DFT results

optB86b-vdW on r2SCAN geometries run on cobalt silicide (CoSi2) (space group Fm-3m, No. 225), vacancy-mediated aluminum diffusion, substitutional on the Si site, paired with V_Si (remark: not checked against measurements; a structure wasn't relaxed in its final electronic state; a saddle isn't fully relaxed; an upper bound; activation energies built on it missed their lab check) finished: activation energy for migration in three dimensions = 1.73 eV, highest saddle-point energy for solute jumps, relative to the most stable solute–vacancy pair = 1.26 eV